First-principles data

crystal & symmetry & case & functional & mean density of states in a window of roughly ±0.4 eV centred on E_F [states/eV per atom] \\
\hline
V2W3N5 & Cm, #8 & neutral point defect O_i, supercell size: 30 atoms & PBEsol & 0.452 \\